Simulation summary

HgCd4Se4Te (space group Imm2) by DFT-PBEsol => heat of formation -0.45 eV/atom
Ba₂LaFeO₆ (space group Fm3̄m, no. 225) by LC-ωPBE (remark: not the ground state) => softest optical mode frequency at q = 0 (negative if unstable) 80.24 cm^-1
orthorhombic PtSi (space group Pnma), -1.5% biaxial strain in the (100) plane by DFT (LDA) => electronic density of states near the Fermi level (within about 0.2 eV) 0.237 states/eV per atom, E_strained − E_unstrained 6.401 meV/atom, avg. in-plane stress (+ = tension) -4.650 GPa
BaPtSO₆ (space group P312, no. 149) by r²SCAN+D3(BJ) => heat of formation -1.46 eV/atom
Li₂PbSe₃ (space group Imm2, no. 44) by LAK => computed E_g 0.81 eV
RbHS (space group Cmcm), at 3 GPa by DFT-PBEsol => ε(0) 6.2
NbPtZn (space group P6̄m2, no. 187) by DFT-PBEsol => softest optical mode frequency at q = 0 (negative if unstable) 88.47 cm^-1, ρ_ab (phonon-limited, 300 K) 24.90 μΩ·cm, c-axis electron-phonon resistivity at 300 K 8.857 μΩ·cm, total EPC strength λ 0.353, electron mean free path at 300 K 7.640 nm
BaSrCa₂Sb₂O (space group I4mm, no. 107) by PBEsol0 => softest optical mode frequency at q = 0 (negative if unstable) 66.92 cm^-1
AgMnO2 (space group C2/m), -2% biaxial strain in the (100) plane by DFT-PBEsol (remark: not the ground state) => softest optical mode frequency at q = 0 (negative if unstable) 76.76 cm^-1
ordered Ge₀.₃₇₅Si₀.₆₂₅ (space group R3m, no. 160), -0.8% strain applied along the [0001] axis by Tersoff (force field) => V/N 20.8 Å^3/atom
Ag₂ZnSiS₄ (space group Pc, no. 7) by HISS => V/N 20.9 Å^3/atom
PtCl₃I (space group C2/m, no. 12) by DFT (LDA) (remark: doubtful: it includes the strain energy of another functional's geometry) => heat of formation -0.63 eV/atom